Interstitial zinc diffusion in GeO2 (α-quartz, doubly positive) was studied in HSE06 (remark: this method missed its lab check), where its migration barrier (along [0 0 1]) equals 0.21 eV.